Computed values

| compound | symmetry | case | theory | remark | ΔHf [eV per atom] |
|---|---|---|---|---|---|
| TiAlCoCu₂ | Cmcm, No. 63 | - | r2SCAN meta-GGA | - | -0.4 |
| ScRhPtSn | I-4m2 | - | GGA-PBEsol | - | -0.9 |
| LaAlSi₂ | P3̄m1, No. 164 | - | BEEF-vdW | doubtful: it includes the strain energy of another functional's geometry | -0.5 |
| TaNb₂As | I4̄, No. 82 | - | r2SCAN meta-GGA | - | -0.5 |
| Nb₄Pt₅ | I4/mmm, No. 139 | - | PET-OMat-S (machine-learned potential) | - | -0.5 |
| Sb₂AsSe₂ | C2/m, No. 12 | free-standing 2D crystal, 1 layer thick | r²SCAN+D3(BJ) | - | 0.0 |
| KAuTe | P63/mmc | - | r²SCAN+rVV10 | - | -0.7 |
| SnGe5Se3Te3 | Cm | - | PET-OMat-S (machine-learned potential) | - | -0.2 |